Formula	Case	Functional	Remark	C_Q (e²qQ/h) of ⁷¹Ga [MHz]
amorphous InGaZnO4 of low density (5.24 g/cm³)	Ga atom (bonded to 4 O; 3.68 Å from the defect) at interstitial H (charge -1; as H on metal; nearest metals Zn at 1.6 Å, Zn at 1.8 Å, Zn at 3.3 Å, Ga at 3.4 Å and Ga at 3.7 Å)	HSE06 on r2SCAN geometries	such values missed their lab check; a learned potential made the glass; usually not the lowest form at this charge	-11.0